r²SCAN+SOC run on Zr3ScAg4 in I4mm finished: V/N = 20.0 Å^3/atom
r²SCAN+SOC run on F6 Mn1 Rb2 V1 in Fm-3m finished: maximum site-projected spin moment = 4.601 μB, magnitude of the largest atomic orbital magnetic moment = 0.027 μB
HSE06 hybrid DFT run on Ti1 Zn1 Zr2 in P4_2/mmc finished: DOS within ~0.2 eV of EF = 0.723 states/eV per atom
r²SCAN+D3(BJ) run on As1 F6 O2 P1 in P-1, at a pressure of 4 GPa (remark: without LO-TO splitting) finished: maximum zone-center phonon frequency (no LO-TO splitting) = 1209 1/cm